Calculated properties

gaseous AsOBr, name: bromooxoarsenic
functional: G0W0@ωB97X-D3(BJ)//ωB97X-D3(BJ)
remark: not checked against measurements
binding energy of occupied level 6 (counted from the highest, with levels of like energy grouped): 24.6 eV
binding energy of occupied level 7 (counted from the highest, with levels of like energy grouped): 30.0 eV

gaseous GeH2(OH2), name: aquadihydridogermanium
functional: G0W0@ωB97X-D3(BJ)//ωB97X-D3(BJ)
remark: not checked against measurements
binding energy of occupied level 6 (counted from the highest, with levels of like energy grouped): 20.5 eV
binding energy of occupied level 7 (counted from the highest, with levels of like energy grouped): 34.1 eV